{"formula": "Ge2SiN4", "sg": "Pm", "case": "V_N[0] (site 5 of 8), 28-atom cell", "xc": "PBEsol", "mean outward shift of the defect site's first shell of neighbours [Å]": 0.141, "largest shift of a host atom [Å]": 0.825}
{"formula": "FeMn2SSe2", "sg": "P3m1", "case": "V_Se[0] (next to 3 Fe and 3 Mn), 24-atom cell", "xc": "PBEsol", "mean outward shift of the defect site's first shell of neighbours [Å]": 0.068, "largest shift of a host atom [Å]": 0.504}
{"formula": "Ti2ZrN3", "sg": "P-3m1", "case": "V_N[0] (next to 6 Ti), 24-atom cell", "xc": "PBE", "mean outward shift of the defect site's first shell of neighbours [Å]": 0.074, "largest shift of a host atom [Å]": 0.074}
{"formula": "defect chalcopyrite cadmium gallium selenide", "case": "V_Cd[0], 35-atom cell", "xc": "PBEsol", "mean outward shift of the defect site's first shell of neighbours [Å]": -0.330, "largest shift of a host atom [Å]": 0.365}
{"formula": "SnPtSSe3", "sg": "Pm", "case": "neutral S vacancy (next to 2 Pt and 1 Sn), 24-atom cell", "xc": "rev-vdW-DF2", "mean outward shift of the defect site's first shell of neighbours [Å]": 0.086, "largest shift of a host atom [Å]": 0.246}
{"formula": "GaInCdO4", "sg": "Imma", "case": "V_In[0], 28-atom cell", "xc": "PBE", "mean outward shift of the defect site's first shell of neighbours [Å]": 0.157, "largest shift of a host atom [Å]": 0.199}
{"formula": "Ge3As4", "sg": "P31c", "case": "V_Ge[0] (site 2 of 2), 28-atom cell", "xc": "PBEsol", "mean outward shift of the defect site's first shell of neighbours [Å]": -0.622, "largest shift of a host atom [Å]": 2.235}
{"formula": "WMoSTe3", "sg": "P3m1", "case": "neutral Te vacancy (site 1 of 3), 24-atom cell", "xc": "rev-vdW-DF2", "mean outward shift of the defect site's first shell of neighbours [Å]": -0.103, "largest shift of a host atom [Å]": 0.133}